Simulation summary

Formula	Space group	System	Method	ΔE$_{f}$ [eV atom⁻¹]	expt.
Hg16Cd15TcO16Se16	P1	-	r²SCAN	-0.60	-
DyPdCu4	F-43m	-	r²SCAN	-0.38	-
Bi$_{2}$TiO$_{5}$	Cmc2$_{1}$, #36	-	r2SCAN+D4	-2.12	-
AgZn$_{2}$InS$_{4}$	I$\bar{4}$, #82	-	r²SCAN	-0.77	-
KReO$_{4}$	I4$_{1}$/a, #88	-	r2SCAN+rVV10	-2.07	formation enthalpy -1105 kJ/mol
Y$_{5}$Se$_{3}$	Pnma, #62	-	r²SCAN	-1.27	-
monoclinic ZnP$_{2}$	-	-	r²SCAN	-0.33	ZnP2 (tetragonal, P41212): formation enthalpy -101.7 kJ/mol (298 K)
Cs$_{3}$LaV$_{2}$O$_{8}$	P$\bar{3}$m1, #164	-	r²SCAN	-2.78	-
Ta$_{6}$V$_{7}$	R$\bar{3}$m, #166	-	BEEF-vdW	-0.08	-
La$_{4}$B$_{6}$O$_{15}$	C2/c, #15	-	r²SCAN	-3.18	-
HfTe$_{3}$	P2$_{1}$/m, #11	-	rev-vdW-DF2	-0.62	-
K$_{3}$GaS$_{3}$	P2$_{1}$/c, #14	-	HSE06	-1.24	-
SnTe	Pnma, #62	-	vdW-DF3-opt2	-0.27	SnTe (cubic, Fm-3m): formation enthalpy -61.1 kJ/mol
Ti$_{2}$P$_{5}$O$_{16}$	P2/c, #13	-	r²SCAN	-2.59	-
V$_{3}$SiN	Cmcm, #63	-	GGA-PBEsol	-0.94	-
ZrVO4	P2/c	-	r2SCANh	-3.24	-
MgSnP2	I-42d	-	r²SCAN	-0.41	-
Ta$_{8}$Zn	I4/mmm, #139	-	r²SCAN	0.01	-
Aurivillius-phase SrBi2Ta2O9	Cmc21	-	r2SCAN+rVV10	-2.66	-
Ca$_{2}$Pd$_{9}$Ge$_{3}$	C2/c, #15	-	r²SCAN	-0.66	-
Ra$_{2}$LaAsO$_{6}$	Fm$\bar{3}$m, #225	-	GGA-PBEsol	-2.56	-
Ti$_{3}$V$_{3}$Ge$_{5}$	C2/m, #12	-	r²SCAN	-0.59	-
face-centered cubic Rh	-	no spin	r2SCAN+rVV10	0.00	-
Sc$_{2}$Se$_{2}$S	C2/m, #12	-	r²SCAN	-2.04	-